{"formula": "tetragonal LaMnPb", "sg": "No. 129", "xc": "WC", "remark": "not the ground state", "net spin moment [μ_B/atom]": 1.25}
{"formula": "rhombohedral GdGaO3", "sg": "No. 161", "xc": "DFT-HSE06", "net spin moment [μ_B/atom]": 1.40}